Simulation summary

- α-cristobalite SiO2(101) with a single-silanol density of 4.9 nm⁻², reaction Y-O-H* + Sn(NMe2)4 → Y-O-Sn(NMe2)3* + HNMe2 (next cycle's ligand exchange; following O-H* + YCp3 → O-Y(C5H5)2* + CpH and then O-Y(C5H5)2* + H2O → O-Y(C5H5)(OH)* + CpH and then O-Y(C5H5)(OH)* + H2O → O-Y(OH)2* + CpH; the grafted Y is bonded to three O and one OH of the surface), 1.63 nm² supercell: HSE06-D3(BJ)//r2SCAN+rVV10 (remark: r2SCAN+rVV10 missed its lab check on barriers; a barrierless path may exist; a surface group had already gained or lost an atom, unlike in the equation; the starting fragment isn't quite the equation's) activation barrier (from the adsorbed state) 0.35 eV, transition-state energy (relative to the separated reactants) -1.36 eV, reverse barrier (from the adsorbed products) 1.13 eV, overall barrier (largest rise from any state to a later one, desorption included) 0.98 eV
- the gas-phase ion-pair formation e⁻ + Cr(CO)4(CNMe) → Cr(CO)4⁺ + CNMe⁻ (as loosely held pieces) + e⁻, CNMe: methyl isocyanide: r2SCAN-D4//ωB97X-D3(BJ) (remark: not checked against measurements; a ground state's spin is unsure) thermochemical threshold energy at 0 K 9.82 eV
- HfF4(-111), reaction Hf(NMe2)2* + 2 F* → Hf vacancy + HfF2(NMe2)2(g) at a top Hf atom (originally bonded to 6 F), 1.78 nm² surface cell: r2SCAN+rVV10 (remark: not checked against measurements; a state may be metastable) desorption energy of the etch product 3.54 eV
- CH3CH2I adsorbed on Rh(111) precovered with 1.3 hfac per nm², 1.57 nm² cell, hfac: hexafluoroacetylacetonate: rev-vdW-DF2 shortest bond from adsorbate I to surface Rh 2.65 Å, longest C-H bond length within the adsorbate 1.11 Å, C-C bond length within the adsorbate 1.50 Å, C-I bond length within the adsorbate 2.26 Å
- a-In–Ga–Zn–O with cation ratio In:Ga:Zn = 3:1:1, In atom (bonded to 6 O; to 5 O without the defect; 3.15 Å from the defect) at an O vacancy with one H 3.6 Å away (charge -1; as H on metal; the missing O was bonded to 3 In; the metals nearest to the vacant site are Ga at 1.7 Å, In at 1.7 Å, In at 2.3 Å, In at 3.1 Å and In at 3.1 Å): DFT-r2SCAN (remark: such values missed their lab check, which had only other elements; a learned potential made the glass; it may ionize in a larger cell; metals trap two of the electrons, and in HSE06 such forms are almost never as stable as charge +1) quadrupole coupling C_Q of ¹¹⁵In 298 MHz, field-gradient asymmetry η 0.23
- one adsorbed tin atom at a step with a triangular microfacet (B type) on the (111) surface of silver: transition-state theory on r2SCAN+rVV10 (remark: this method missed its lab check on barriers; the adatom is metastable, as it's lower once it enters or rearranges the surface; only a scale, as the barrier is under 3 kT) rate per path of hopping on the terrace (25 °C) 4.2e+11 s⁻¹, rate per path of hopping on the terrace (100 °C) 5.2e+11 s⁻¹, rate per path of hopping on the terrace (250 °C) 6.8e+11 s⁻¹, rate per path of hopping on the terrace (400 °C) 7.8e+11 s⁻¹
- Si(111), with one F on each top Si atom, after adsorbing 1.7 F per nm², 1.15 nm² cell: r2SCAN+rVV10 (remark: a rebuilt layer, which a real surface needn't reach; from a provisional projection) mean F-Si ICOHP (added F bonded to 1 Si) -8.26 eV, mean F-Si bond order ICOBI (added F bonded to 1 Si) 0.65
- amorphous silicon oxycarbide with 9% C and no H (modelled as Si42C10O64), reaction Si-C + H2S → Si-SH + H-C of one molecule with one Si-C bond, at one 1.89 Å bond picked as typical, with the attacked Si bonded to 2 O and 2 C, and the leaving C to 4 Si at angles of 82°, 112° and 120° to the bond, at the transition state: r2SCAN+rVV10 (remark: the glass is a bond-switching model) Bader charge of the attacked Si 2.95 e, Bader charge of the leaving C -2.40 e, Bader charge of the molecule's S -0.35 e, Bader charge of the transferred H 0.11 e